AlH$_2$Cl* → AlHCl* + H* on the Al-terminated Ni$_2$Al$_3$(10-11) surface / rev-vdW-DF2 (remark: this method puts whole depositions too far uphill) / reaction energy (each species adsorbed separately) 0.03 eV
NiSi2 (Fm-3m), Ir migration by the interstitial mechanism / optB86b-vdW on r2SCAN geometries (remark: not checked against measurements) / migration barrier (in all three dimensions) 3.07 eV / solution energy at the highest saddle (against bulk Ir) 3.30 eV
amorphous HfO2 with 6.7 F per nm², Cl atom (bonded to Al) of intact adsorbed AlCl3, coverage 0.84 per nm² / r2SCAN+rVV10 (remark: one small patch, and a learned potential made the glass; the surface is metastable, as it has a lower form) / bond length Cl-Al 2.08 Å / height above the adsorbate-free surface's top heavy atom 0.5 Å
rutile (TiO$_2$), substitutional gold impurity at the titanium site, net spin moment: 0 μB for charge -1, 1 μB for charge -2 / HSE06 + one-dimensional multiphonon theory (remark: depends on the cell's size; a lower state was found; from an extrapolated curve; such values missed their lab check badly, and real capture can be far faster) / direct multiphonon capture cross-section at 300 K (electron capture at charge -1) 1.3e-14 cm² / direct multiphonon capture cross-section at 150 K (electron capture at charge -1) 1.8e-14 cm² / direct multiphonon capture cross-section at 450 K (electron capture at charge -1) 1e-14 cm² / direct multiphonon capture coefficient at 300 K (electron capture at charge -1) 1.6e-07 cm³/s / activation energy of the capture cross-section near 300 K (electron capture at charge -1) -0.01 eV
α-Bi$_2$Se$_3$, substitutional tellurium impurity at the selenium site, 6c Wyckoff site, 3 Bi neighbors at an average of 2.85 Å, chemical potentials referenced to the elemental phases (Δμ$_i$ = 0) / r2SCAN+rVV10 with HSE06 band edges (remark: not checked against measurements) / formation energy with Fermi level in mid gap 0.29 eV / most stable charge with Fermi level in mid gap 0.00 e
Q³ α-cristobalite SiO$_2$(101) surface (4.9 SiOH nm⁻²), band of the O-H stretch of hydrogen-bonded OH bonded to Si (one mode per cell) at the reacting site before the step Al-O-H* + Hf(NMe2)4 → Al-O-Hf(NMe2)3* + HNMe2 (earlier: AlMe3 monomer binds at O-H and loses Me as CH4, then H2O replaces the grafted group's Me with OH, releasing CH4 (twice)), 1.6 nm² supercell / DFT (PBEsol) (remark: such values missed their lab check in r2SCAN+rVV10) / harmonic wavenumber 2945 cm-1
gas-phase ion-pair formation e⁻ + MoCpF2 → MoCpF⁺ + F⁻ + e⁻ / CCSD(T)//ωB97X-D3(BJ) (remark: not checked against measurements; a ground state's spin is unsure) / thermochemical threshold energy at 0 K 8.10 eV
H$_3$PO$_4$-mediated Si–O bond scission in the SiO$_2$ model cluster Si(OSiH$_3$)$_2$(OCH$_3$)-OSiH$_3$ in water, 3 additional explicit water molecules, 1 M etchant, associative mechanism / ωB97M-V/SMD//B3LYP-D4 (remark: this method missed its lab check; a lower path may exist) / gas-phase electronic part of the Gibbs energy barrier at 25 °C -53.0 kJ/mol / continuum solvation part of the Gibbs energy barrier at 25 °C 59.2 kJ/mol / zero-point part of the Gibbs energy barrier at 25 °C 1.1 kJ/mol / thermal enthalpy part of the Gibbs energy barrier at 25 °C -3.2 kJ/mol / entropic (-TΔS) part of the Gibbs energy barrier at 25 °C 67.7 kJ/mol
one palladium atom on an unsupported 1T-ZrS$_2$ monolayer with two sulfur vacancies, one on each side, at the closest possible distance / HSE06+rVV10 on r2SCAN+rVV10 geometries (remark: not checked against measurements; the empty opening is metastable) / barrier to pass through the sheet from its deepest site 1.13 eV
4H-SiC (P6$_3$mc, hexagonal), substitutional cadmium impurity at the silicon site, 4H polytype, charge +1, spin 3/2, on the hexagonal site of Si, about C3v symmetry, nucleus: Si with 4 C at 1.86 to 1.89 Å, 1.86 Å from the atom with the most spin, mean of 6 alike / r2SCAN on HSE06 geometries / net spin on the atom (in its Voronoi cell) 0.006 electrons
Ge-H bond cleavage in GeH$_2$(SiH$_3$)-H (SiGe cluster model) by aqueous NH$_2$O⁻, 3 additional explicit water molecules, 1 M etchant, associative mechanism / ωB97M-V/SMD//B3LYP-D4 (remark: this method missed its lab check; the change with temperature is unreliable; ωB97M-V's barriers for Ge and SiGe are far above those from measured etch rates) / Gibbs energy barrier at 80 °C (largest rise from the reactants or any minimum reached first) 132.2 kJ/mol / log10 of the Eyring rate per bond in s⁻¹ (80 °C, 1 mol/L of etchant) -6.7
N$_2$H$_4$ on the (111) surface of rhodium precovered with 9.9 fluorine atoms per nm², 1.01 nm² surface supercell / RPBE//rev-vdW-DF2 (remark: the same calculation in rev-vdW-DF2 missed its lab check on clean surfaces) / adsorption energy (negative if bound) -2.45 eV / change in adsorption energy from the clean surface (positive if weaker) -1.85 eV